Simulation summary

Y5Nb2O12 [C2/m] (-2% biaxial strain in the (001) plane) was studied in PBEsol, where its N(E) within ~0.4 eV of E_F equals 0.069 states/eV per atom, its energy relative to the unstrained structure equals 10.62 meV per atom and its average of the two in-plane principal stresses (tension taken as positive) equals -6.369 GPa.
orthorhombic WAs [No. 63] (+1.5% biaxial strain in the (001) plane) was studied in SCAN, where its N(E) within ~0.4 eV of E_F equals 0.516 states/eV per atom.
Within HSE06, VMnPt4Al2 [P4mm] (+0.75% shear strain between [100] and [001]) is found to have a N(E) within ~0.4 eV of E_F of 0.236 states/eV per atom and a largest atomic spin magnetic moment of 4.245 μ_B.
hexagonal InB5N4P2 [No. 187] was studied in rSCAN, where its N(E) within ~0.4 eV of E_F equals 0.131 states/eV per atom.
trigonal Ba3RuSb2O6 [No. 164] was studied in LDA, where its N(E) within ~0.4 eV of E_F equals 0.382 states/eV per atom.
Within PBEsol, monoclinic ordered Hf2.5Ti0.5Rh4In [No. 10] (+2.4% biaxial strain in the (100) plane, other dimensions held) is found to have a N(E) within ~0.4 eV of E_F of 0.703 states/eV per atom, an energy relative to the unstrained structure of 21.80 meV per atom and an average of the two in-plane principal stresses (tension taken as positive) of 8.203 GPa.
Within HISS, orthorhombic Ba3NiRu2Ir3As6 [No. 22] (+1.2% biaxial strain in the (100) plane) is found to have a N(E) within ~0.4 eV of E_F of 0.437 states/eV per atom.
Within PBEsol, monoclinic Ge6Si5C5 [No. 8] (at 6 GPa) is found to have a N(E) within ~0.4 eV of E_F of 0.220 states/eV per atom.
Within LDA, hexagonal TaRe3Se6Te2 [No. 187] is found to have a N(E) within ~0.4 eV of E_F of 0.841 states/eV per atom and a largest atomic spin magnetic moment of 0.001 μ_B.
CdSnAs2 [Ama2] (-0.75% biaxial strain in the (001) plane) was studied in r2SCAN, where its N(E) within ~0.4 eV of E_F equals 0.100 states/eV per atom, its energy relative to the unstrained structure equals 0.739 meV per atom and its average of the two in-plane principal stresses (tension taken as positive) equals -0.493 GPa.
tetragonal PdCu4 [No. 84] (-1.2% biaxial strain in the (001) plane) was studied in r2SCAN, where its N(E) within ~0.4 eV of E_F equals 0.309 states/eV per atom, its energy relative to the unstrained structure equals 1.681 meV per atom and its average of the two in-plane principal stresses (tension taken as positive) equals -1.760 GPa.
Within rev-vdW-DF2, Ba3Sr2CaPd3Ag3 [C2] (-1% biaxial strain in the (100) plane) is found to have a N(E) within ~0.4 eV of E_F of 0.507 states/eV per atom.